At the HSE06-D3//r2SCAN+rVV10 level, InMe2(OiPr) adsorbed on α-cristobalite SiO2(101) with 4.9 single silanols per nm² (coverage 0.61 per nm², reacted: InC5H14O (with H from the surface, on O)) (remark: the same calculation in r2SCAN+rVV10 missed its lab check; counts from the monomer, though the vapour can be largely dimers; other products may be lower) shows a ΔE_ads, reactive, from the gas phase (exothermic < 0) of -1.98 eV.

At the ωB97M-V//ωB97X-D3(BJ) level, the gas-phase dissociation PH2Ph → PH2 + Ph (remark: not checked against measurements) shows a 0 K bond dissociation energy of 3.54 eV.

According to r2SCAN meta-GGA, the point defect Cr_Ru in hexagonal close-packed ruthenium has a local moment of the impurity atom of 2.0 μ_B and a change in total magnetic moment due to the defect of 0.9 μ_B.

At the HSE06 ΔSCF on r2SCAN geometries level, a hydroxyl's O at interstitial H (charge +1) in amorphous In-Zn-O with In:Zn = 2:1 (remark: a learned potential made the glass; without the cell's charged background, about 0.2 eV higher per unit of positive charge; some sites include a lasting rearrangement of the glass) shows a mean O 1s binding energy of 8 sites minus that of all O atoms in the defect-free film of 1.53 eV, a minimum ΔEB(O 1s) over 8 sites, referenced to the mean for O in the defect-free film of 0.94 eV and an O 1s binding energy minus its mean over O atoms in the defect-free film, highest of 8 sites of 2.30 eV.

At the HSE06 on r2SCAN geometries level, an additional Ge atom in F-doped silica glass (SiOF) with 7% F (Fermi level at mid-gap) (remark: not checked against measurements; the glass is a bond-switching model; no lower charge was tried) shows a ground-state charge state of 1 e.

At the r2SCAN meta-GGA level, the point defect V_Rh in Rh2Si [#62] (site of multiplicity 4 and symmetry .m., lowest such form found) shows a relaxation volume in a 96-site supercell of -3.3 Å³.

At the optB88-vdW//r2SCAN+rVV10 level, the reaction [C6H5N]H* + MoO2Cl2 → [C6H5N]MoO2Cl* + HCl at a full inhibitor layer of aniline (bound by aniline + OH* → C6H6N* + H2O; 2.7 per nm²), less one molecule per cell, on amorphous MoO3 with 4.1 OH per nm² (a model of molybdenum's native oxide) (1.46 nm² cell) (remark: not checked against measurements; a structure isn't fully relaxed; from a constrained structure, not a true saddle; one patch of a glass that a learned potential made) shows a TS energy relative to separated reactants of 0.51 eV and a barrier height measured from the adsorbed state of 1.65 eV.

At the B3LYP-D4/C-PCM level, the second intermediate in the aqueous cleavage of the Zr-N bond of Zr(OH)3-NHZr(OH)3 (a cluster model of the oxidised surface of a nitride of Zr) by H2O2 (keeping its O-O bond) (3 further explicit waters, etchant at 1 mol/L, a path on which the metal first binds the new group; at this point: with the bond whole and a new group other than water on the metal) shows a Zr–N distance to the leaving group of 2.344 Å.

According to HSE06 hybrid DFT, a Si dangling bond (backed by three O) with added H near the interface of SiO2 on Si(001) (model 2) (2.6 Å into the amorphous SiO2 from interface 1) (remark: one site in one model; its depth differs with its charge; a lower structure may be missing; this method missed its lab check) has a H binding energy with respect to the isolated atom, Fermi energy at the valence-band edge of Si (positive if binding is favourable) of 4.24 eV.

According to r2SCAN+rVV10, a 5-atom Rh cluster on bare GaN(10-10) (lowest form found, unreacted with the surface) (remark: this method missed its lab check; a larger cell may hold a lower, longer shape) has an average adatom–adatom binding energy per atom of the cluster, isolated-adatom reference (positive = attractive) of 1.07 eV, an E_detach (one atom to an isolated adatom) of 1.84 eV, a per-atom energy with the bulk metal as zero of 1.57 eV, a binding energy per atom relative to free atoms (positive = bound) of 4.21 eV and an energy required to break up into separate 3- and 2-atom clusters on the surface of 1.62 eV.

According to r2SCAN-D4//ωB97X-D3(BJ), gaseous TiF2Cl2 (name: dichlorodifluorotitanium) (remark: not checked against measurements) has an ionization energy (adiabatic) of 11.40 eV, a vertical electron affinity EA_v of 1.30 eV, an EA_ad of 2.00 eV and an anion vertical electron detachment energy (VEDE) of 2.55 eV.

According to LAK on r2SCAN geometries, an O atom (bonded to 2 In and 2 Zn; 3.62 Å from the defect) at interstitial H (charge +1; as a hydroxyl; nearest metals Zn at 2.6 Å, Ga at 2.7 Å, Zn at 2.8 Å, Zn at 2.8 Å and In at 2.9 Å) in a-In–Ga–Zn–O with cation ratio In:Ga:Zn = 5:1:6 (remark: such values missed their lab check; a learned potential made the glass) has a nuclear quadrupole coupling constant C_Q of ¹⁷O of -2.31 MHz.

According to ωB97M-V//ωB97X-D3(BJ), ion-pair dissociation of gaseous Mg(OAc) into Mg⁺ and OAc⁻ by electron impact (remark: not checked against measurements) has a thermochemical onset at 0 K of 7.92 eV.

At the DFT (PBEsol) level, (Si, Sn) co-doped monoclinic HfO2 (P21/c) with 3.12% Si and 3.12% Sn on the cation sites (stress-free, one quasi-random Hf30SiSnO64 cell) (remark: not checked against measurements) shows a smallest pseudocubic lattice constant of 5.085 Å, an intermediate pseudocubic lattice parameter of 5.142 Å and a longest pseudocubic axis of 5.295 Å.

According to r2SCAN+rVV10, the reaction SiH2(g) + CH3* → CH2(SiH3)* (insertion in a surface bond) at a surface Si atom at a step's edge on H-covered 4H-SiC(000-1) with bilayer steps, apart from the reacting sites (a neighbouring Si bears H, 2.62 nm² cell) (remark: not checked against measurements; a structure isn't fully relaxed) has a transition state energy with respect to the isolated reactants of 0.34 eV.

At the r2SCAN-D4//ωB97X-D3(BJ) level, gaseous MoH(CO)2⁺ (triplet, cation of: dicarbonylhydridomolybdenum) (remark: the singlet is spin-contaminated, so the true gap is probably about twice this; a ground state's spin is unsure) shows a singlet energy relative to the triplet (without ZPE) of 0.31 eV.